First-principles data

With HSE06 on r2SCAN geometries, we obtain for an O atom (bonded to 3 Ga at 1.88 to 1.92 Å) in a-InGaZnO4 at a low density of 5.53 g/cm³ (pristine structure from quench run 7) (remark: such values missed their lab check; a learned potential made the glass) a ¹⁷O quadrupole coupling constant (C_Q) of 5.64 MHz.
Calculations on the reaction O-H* + Ru(tmm)(CO)3 → O-Ru(CO)3(tmm·H)* (Ru(tmm)(CO)3 = tricarbonyl(trimethylenemethane)ruthenium) at a full inhibitor layer of methanesulfonic acid (bound by MeSO3H + OH* → CH3SO3* + H2O; 3.4 per nm²), less one molecule per cell, on amorphous SiO2 with 4.1 OH per nm² (1.45 nm² cell) with rev-vdW-DF2//r2SCAN+rVV10 (remark: not checked against measurements; from a constrained structure, not a true saddle; one patch of a glass that a learned potential made; the slab has a lower form) yield a transition-state level, with the zero of energy at the separated reactants of 0.77 eV, an energy barrier with respect to the adsorbed state of 1.52 eV and an inhibitor-induced shift in transition-state energy (inhibited minus uninhibited surface, each at its best site) of 0.54 eV.